DFT results

formula & system & functional & remark & diffusion activation energy E$_{D}$ [eV] \\
\hline
excess chlorine atom in a-Ta$_{50}$C$_{25}$N$_{25}$ & in one cell, at the highest saddle of the easiest endless path, with nearby atoms Ta 2.44, Ta 2.48, C 2.49, Ta 2.51, Ta 2.62, N 2.70, C 2.76, N 2.77, C 2.79, Ta 2.83, Ta 3.00 Å away, without zero-point energy & r²SCAN & not checked against measurements; a site's energy may be too low, if the glass itself settled; a most stable site has a host atom moved to another place, and a lower one may have been missed; for H in metallic glasses such barriers are mostly above the measured ones; a learned potential made the glass & 5.46 \\